* TiTa2C2 in C2/c, (110) surface, 13.3 Å film: DFT-r2SCAN density of states within about 0.2 eV of the Fermi energy 0.455 states/eV per atom
* (10-10) Hf2InPd3 surface in P-3m1, no. 164, slab thickness = 8.0 Å: DFT-HSE06 density of states within about 0.2 eV of the Fermi energy 0.523 states/eV per atom
* (10-11) HfSn4Ti6 surface in R-3m, no. 166, slab thickness = 4.8 Å: HISS density of states within about 0.2 eV of the Fermi energy 0.401 states/eV per atom
* (001) Cu3P2Y surface in C2/m, no. 12, slab thickness = 6.3 Å: DFT-PBEsol (remark: doubtful) density of states within about 0.2 eV of the Fermi energy 0.167 states/eV per atom
* Cu4PdY5 in P4/mmm, no. 123: DFT-r2SCAN density of states within about 0.2 eV of the Fermi energy 0.593 states/eV per atom
* Ti2PtNi2 in P4/mbm: DFT-PBEsol density of states within about 0.2 eV of the Fermi energy 0.609 states/eV per atom, Voigt–Reuss–Hill shear modulus 89.55 GPa, modulus of elasticity (Hill average) 234.5 GPa, elastic constant C11 341.0 GPa, elastic constant C12 154.2 GPa, elastic constant C13 149.6 GPa
* (110) Co3Rh surface in P4/mmm, no. 123, slab thickness = 3.6 Å: DFT (LDA) density of states within about 0.2 eV of the Fermi energy 1.685 states/eV per atom, spin polarization P close to the Fermi level -42.60 %, maximum local spin moment 1.760 μ_B
* PScZr2 in Cmcm, no. 63: DFT (LDA) density of states within about 0.2 eV of the Fermi energy 1.005 states/eV per atom